First-principles data

[PBE0-D3(BJ) on r2SCAN+rVV10 geometries] GeSe₂ in non-crystalline form, reaction Se-Se + CH3OH → Se-OCH3 + H-Se of one molecule with one Se-Se bond, at one typical 2.35 Å bond, attacked Se bonded to 1 Se and 1 Ge, leaving Se bonded to 1 Se and 1 Ge at 100° to the bond (remark: the same calculation in r2SCAN+rVV10 missed its lab check on reaction energies; a learned potential made the glass): reaction energy (from the free gas and the empty glass, negative if favourable) = 1.18 eV
[ωB97M-V//ωB97X-D3(BJ)] gas-phase dissociation NiF(iPr-amd)⁺ → Ni(iPr-amd) + F⁺, iPr-amd: N,N'-diisopropylacetamidinato (remark: not checked against measurements; a ground state's spin is unsure): dissociation energy at 0 K = 14.86 eV
[r2SCAN on r2SCAN+rVV10 geometries] β-Si3N4(0001) with 6.0 NH2 and 6.0 NH per nm², surface N atom (bonded to H and Si, and to Si of the adsorbate; accepting an H bond from N, donating an H bond to N; 0.1 Å above the adsorbate-free surface's top heavy atom) beside the adsorbed product of the step N-H* + SiH(NMe2)3 → N-Si(NMe2)3* + H2, coverage 0.67 per nm² (remark: the product may have lower forms): Bader charge of N (ground state) = -2.01 e, Bader charge of N (with the core hole, counting its charge) = -1.59 e
[DD-r2SCAN] MgO (Fm-3m), Re on Mg's site, in its lowest form at each charge (remark: the supercell may bias an open shell's anisotropy; not checked against measurements): lowest principal value of the elastic dipole (positive if it expands the crystal) (charge 0) = 3.6 eV, middle principal value of the elastic dipole (positive if it expands the crystal) (charge 0) = 3.6 eV, highest principal value of the elastic dipole (positive if it expands the crystal) (charge 0) = 5.7 eV
[HSE06] wurtzite aluminum nitride, Ca–B complex (Ca_Al–B_Al), +1 charge state, S = 1, near-C1 symmetry: net spin on all the Al atoms = 0.00 electrons, net spin on all the B atoms = 0.00 electrons, net spin on all the Ca atoms = 0.05 electrons, net spin on all the N atoms = 1.95 electrons
[r2SCAN+rVV10] Ta(110) with adsorbed ClF₃ and no other surface species or termination layer, coverage 0.81 per nm², reacted: split into Cl (on Ta) and 3 × F (on Ta), 3 Cl-F bonds opened (remark: this method missed its lab check): reactive adsorption energy from the gas (negative if exothermic) = -16.39 eV
[HSE06] monoclinic hafnium oxide, Nb–Ca complex (Nb_Hf–Ca_Hf), lowest-energy configuration for each charge state (remark: the pair may not be bound; the supercell may bias an open shell's anisotropy; not checked against measurements): change in formation energy at a hydrostatic volume change of -1.5% (charge -3, Fermi level at the valence band top) = 247 meV, change in formation energy at a hydrostatic volume change of +1.5% (charge -3, Fermi level at the valence band top) = -206 meV, change in formation energy at -2% biaxial strain in the (001) plane (charge -3, Fermi level at the valence band top) = 618 meV, change in formation energy at +2% biaxial strain in the (001) plane (charge -3, Fermi level at the valence band top) = -530 meV, change in formation energy at -1% strain under uniaxial stress along [100] (charge -3, Fermi level at the valence band top) = 180 meV, change in formation energy at +1% strain under uniaxial stress along [100] (charge -3, Fermi level at the valence band top) = -181 meV
[r2SCAN+rVV10] α-cristobalite SiO2(101) with 4.9 single silanols per nm², reaction O-AlMe(OiPr)* + H2 → O-AlH(OiPr)* + CH4 (co-reactant's ligand exchange; following O-H* + AlMe2(OiPr) → O-AlMe(OiPr)* + CH4; the grafted Al is bonded to one O and one OH of the surface), 1.63 nm² cell: length of the new Al-H bond in the product = 1.58 Å